Computed values

Task: estimate the N12 result for the monoclinic Pd$_5$S$_2$(001) surface [C2/c] (13.4 Å film) (remark: doubtful: it includes the strain energy of another functional's geometry).
Answer: surface formation energy 0.87 J m-2

Task: estimate the LDA result for the monoclinic SnHfO$_4$(001) surface [P2/c] (10.5 Å film) (remark: doubtful: it includes the strain energy of another functional's geometry).
Answer: surface formation energy 1.80 J m-2

Q: What does r2SCAN give for the monoclinic Cr$_3$Zn$_2$O$_8$(100) surface [C2/m] (4.7 Å film)?
A: The surface formation energy is 0.72 J m-2.

Q: What does r2SCAN+rVV10 give for the AlCr$_2$B$_2$ MAB phase(100) surface (5.8 Å film) (remark: doubtful: it includes the strain energy of another functional's geometry)?
A: The surface formation energy is 3.38 J m-2.

Task: estimate the PBEsol result for the cubic PdRhScMg(110) surface [F$\bar{4}$3m] (8.9 Å film).
Answer: surface formation energy 1.52 J m-2

Task: estimate the PET-OMat-S (machine-learned potential) result for the hexagonal GaCo$_3$Sc$_2$(10$\bar{1}$0) surface [P6$_3$/mmc] (4.3 Å film).
Answer: surface formation energy 1.69 J m-2

Q: What does r2SCAN+SOC give for the (001) surface of Rb [I4/mmm] (10.7 Å film)?
A: The surface formation energy is 0.10 J m-2.

Q: What does SG4 give for the orthorhombic Ni$_2$LaGeN(100) surface [Cmcm] (3.7 Å film) (remark: doubtful: it includes the strain energy of another functional's geometry)?
A: The surface formation energy is 1.49 J m-2.

Q: What does r2SCAN give for the (100) surface of Sc2MnRh3 [Cmmm] (6.5 Å film)?
A: The surface formation energy is 1.93 J m-2.

Q: What does LDA give for the tetragonal Pd$_2$Nb(110) surface [I4/mmm] (11.8 Å film) (remark: doubtful: it includes the strain energy of another functional's geometry)?
A: The surface formation energy is 2.04 J m-2.

Task: estimate the WC result for the tetragonal GaPt$_2$Ti$_2$Sb(110) surface [I$\bar{4}$2d] (8.6 Å film) (remark: doubtful: it includes the strain energy of another functional's geometry).
Answer: surface formation energy 1.89 J m-2

Task: estimate the HSE06 result for the (10-10) surface of FrMnBr3 [P63/mmc] (6.6 Å film) (remark: not the ground state).
Answer: surface formation energy 0.08 J m-2

Task: estimate the vdW-DF2 result for the orthorhombic AlPd$_5$Mg$_2$(100) surface [Pbam] (8.1 Å film) (remark: doubtful: it includes the strain energy of another functional's geometry).
Answer: surface formation energy 1.12 J m-2

Task: estimate the r2SCAN result for the hexagonal PdScY(10$\bar{1}$0) surface [P$\bar{6}$2m] (12.2 Å film).
Answer: surface formation energy 1.26 J m-2

Task: estimate the PET-MAD-S 1.6 (machine-learned potential) result for the (111) surface of Na [Im-3m] (4.8 Å film).
Answer: surface formation energy 0.29 J m-2
In experiments on Na (bcc, Im-3m), the mean surface energy is 0.273 J/m² (polycrystal, ultrasonic measurement).

Task: estimate the r2SCAN+rVV10 result for the tetragonal MnCrV$_4$(110) surface [P4/mmm] (8.1 Å film).
Answer: surface formation energy 3.37 J m-2

Q: What does PBEsol give for the monoclinic AuAsTe(001) surface [C2/m] (6.6 Å film)?
A: The surface formation energy is 0.26 J m-2.

Q: What does HISS give for the monoclinic GaCuV$_2$(010) surface [P2$_1$/m] (9.4 Å film) (remark: doubtful: it includes the strain energy of another functional's geometry)?
A: The surface formation energy is 2.10 J m-2.

Task: estimate the PET-OMat-S (machine-learned potential) result for the (100) surface of Au4Cu3 [I4/mmm] (7.3 Å film).
Answer: surface formation energy 1.08 J m-2

Task: estimate the HSE06 result for the (100) surface of PbO [P212121] (7.9 Å film).
Answer: surface formation energy 0.22 J m-2

Task: estimate the r2SCAN+SOC result for the hexagonal CuPt$_3$Y$_2$(10$\bar{1}$0) surface [P6$_3$/mmc] (14.1 Å film) (remark: doubtful: it includes the strain energy of another functional's geometry).
Answer: surface formation energy 1.70 J m-2

Task: estimate the LDA result for the tetragonal ordered Ga$_{0.2}$Al$_{0.8}$As(100) surface [I$\bar{4}$m2] (4.0 Å film) (remark: doubtful: it includes the strain energy of another functional's geometry).
Answer: surface formation energy 0.74 J m-2

Task: estimate the HSE12 result for the rhombohedral Cd$_3$BeS$_2$Te$_2$(11$\bar{2}$0) surface [R3m] (6.3 Å film) (remark: doubtful: it includes the strain energy of another functional's geometry).
Answer: surface formation energy 0.30 J m-2

Task: estimate the r2SCAN result for the trigonal In$_3$PAs$_2$(10$\bar{1}$0) surface [P$\bar{3}$m1] (6.8 Å film).
Answer: surface formation energy 0.63 J m-2

Task: estimate the HSE12 result for the (11-20) surface of Au4In2Sb [R-3m] (7.2 Å film) (remark: doubtful: it includes the strain energy of another functional's geometry).
Answer: surface formation energy 0.49 J m-2

Q: What does PBEsol give for the tetragonal Ni$_2$Co(001) surface [I4$_1$/amd] (5.2 Å film)?
A: The surface formation energy is 2.94 J m-2.

Task: estimate the PBEsol result for the trigonal CoLa$_2$Ba(11$\bar{2}$0) surface [P$\bar{3}$m1] (10.1 Å film).
Answer: surface formation energy 0.78 J m-2

Q: What does r2SCAN give for the (11-20) surface of In3Ga2As4Sb [R3m] (4.2 Å film)?
A: The surface formation energy is 0.40 J m-2.

Task: estimate the PBEsol result for the hexagonal WNiP$_2$(10$\bar{1}$0) surface [P6$_3$/mmc] (5.7 Å film).
Answer: surface formation energy 2.01 J m-2

Task: estimate the AM05 result for the (001) surface of SiO2 [P21/c] (4.1 Å film) (remark: doubtful: it includes the strain energy of another functional's geometry).
Answer: surface formation energy 0.62 J m-2
When SiO2 (phase not stated) is measured, the mean surface energy is 0.287 J/m².

Task: estimate the PBEsol result for the monoclinic RuBa$_2$O$_2$Se$_2$(010) surface [C2/m] (4.0 Å film).
Answer: surface formation energy 0.62 J m-2

Q: What does SevenNet-0 (machine-learned potential) give for the tetragonal RhWV$_2$(110) surface [P4/mmm] (4.3 Å film)?
A: The surface formation energy is 2.65 J m-2.